First-principles data

formula  system  functional  remark  energy relative to bulk wurtzite (P63mc) and isolated H<sub>2</sub>O at 0 K [meV per cation]  energy of the crystal that it was cut from relative to the bulk wurtzite (P63mc) phase [meV per cation]
free-standing (100) film of 6 cation layers cut from body-centred tetragonal (P42/mnm) AlN  3 H<sub>2</sub>O adsorbed per side per 33 Å², (2×1) surface unit cell, indices of the 5.3 × 5.3 × 3.1 Å bulk cell  r²SCAN+rVV10  not checked against measurements  -246.1  71.5
free-standing (100) film of 6 cation layers cut from body-centred tetragonal (P42/mnm) GaN  4 H<sub>2</sub>O adsorbed per side per 35 Å², (2×1) surface unit cell, indices of the 5.5 × 5.5 × 3.2 Å bulk cell  r²SCAN+rVV10  not checked against measurements  -146.1  125.9